Calculated properties

Compound  Space group  Functional  Calculated band gap Eg [eV]
TaVC2  Pmmn  HSE12s+SOC  0.00